{"compound": "ZrTi2Ge", "space_group": "Cmcm", "system": "(010) surface", "method": "RPA, on RPBE's structures", "adsorption energy of CO in the RPA [eV]": -1.31}
{"compound": "B2 RuAl(110) surface", "space_group": "Pm-3m, no. 221", "system": "sites: 1", "method": "RPA, on RPBE's structures", "adsorption energy of CO in the RPA [eV]": -1.82}
{"compound": "TaPt6Al(001) surface", "space_group": "P4/mmm, no. 123", "method": "RPA, on RPBE's structures", "adsorption energy of CO in the RPA [eV]": -1.65}
{"compound": "HfZr2Sb(110) surface", "space_group": "I-4, no. 82", "method": "RPA, on RPBE's structures", "adsorption energy of CO in the RPA [eV]": -2.41}
{"compound": "KMgAs(001) surface", "space_group": "P4/nmm, no. 129", "system": "sites: 1", "method": "the study of adsorption in the RPA (on RPBE's orbitals and r2SCAN+rVV10's structures)", "adsorption energy of CO in the RPA [eV]": 0.02, "adsorption energy of H2O in the RPA [eV]": -0.63, "adsorption energy of CO less that of H2O in the RPA [eV]": 0.66}
{"compound": "TmPt2B(10-10) surface", "space_group": "P6222, no. 180", "method": "RPA, on RPBE's structures", "adsorption energy of CO in the RPA [eV]": -1.41}
{"compound": "Y3Ni3Si(001) surface", "space_group": "Cmcm, no. 63", "system": "sites: 2", "method": "RPA, on RPBE's structures", "adsorption energy of CO in the RPA [eV]": -2.48}
{"compound": "TiOsGe(110) surface", "space_group": "Ima2, no. 46", "method": "RPA, on RPBE's structures", "adsorption energy of CO in the RPA [eV]": -2.48}